Computed values

Sc3Mg2Pd2 in C2/m; r2SCAN; Sc 3d partial density of states at the Fermi level per eV per Sc atom: 1.07; Pd 4d partial density of states at the Fermi level per eV per Pd atom: 0.12
VTa4Ge3 in I4/mcm, no. 140; r2SCAN; volume scaling exponent of the magnetic moment: 9.03; hydrostatic bulk modulus: 201 GPa
YCrB2O6 in R-3, no. 148; r2SCAN+U; conduction-band density-of-states effective mass: 3.6 mₑ; NC (300 K): 1.7e+20 cm^-3; energy of the next same-spin conduction band above the lowest conduction band: 0.37 eV; E_CBM(opposite spin) − E_CBM: 0.90 eV; hole effective mass mh*: 2.8 mₑ; mdh*: 4.4 mₑ
CrMn3Mg2S8 in C2/m, no. 12; r2SCAN; mean atomic volume: 19 A^3/atom
Ga3FeLa in Pm-3m, no. 221; r2SCAN; absorption cross section per unit volume of a small sphere in water from 400 to 700 nm: 12 μm²/μm³; absorption cross section per unit volume of a small sphere in water from 700 to 1350 nm: 4.2 μm²/μm³
C10H14CuN4O12 in P-1, no. 2; r2SCAN+rVV10; saturation magnetization: 0.032 T
Tc2As3 in P-1, no. 2; r2SCAN; absorption cross section per unit volume of a small sphere in water from 400 to 700 nm: 7.5 μm²/μm³; absorption cross section per unit volume of a small sphere in water from 700 to 1350 nm: 3.3 μm²/μm³
Rb3AgSe2O8 in P-3m1, no. 164; r2SCAN; CBM effective mass: 0.50 mₑ